First-principles data

Within DFT-PBEsol, the (11-20) face of Co3Pt2NiSi3 (P3m1, #156) (7.6 Å film) is found to have an electronic DOS in a window of about ±0.2 eV centered on the Fermi energy of 0.785 states/eV per atom, a degree of spin polarisation around EF of -36.98 % and a maximum atom-resolved spin moment of 0.963 μ_B. The (11-20) face of V2GaC (P63/mmc, #194) (7.3 Å film) was studied in DFT-r2SCAN, where its electronic DOS in a window of about ±0.2 eV centered on the Fermi energy equals 0.588 states/eV per atom. Within mBEEF, a thin (100)-oriented layer of Nb8V2Mo (about 8 Å thick (on the ordered crystal's own axes), with Ti for the outermost V) is found to have an electronic DOS in a window of about ±0.2 eV centered on the Fermi energy of 1.216 states/eV per atom. Within DFT-r2SCAN, the (11-20) surface of CrMo2CN2 (P-6m2) (8.5 Å film) is found to have an electronic DOS in a window of about ±0.2 eV centered on the Fermi energy of 0.463 states/eV per atom.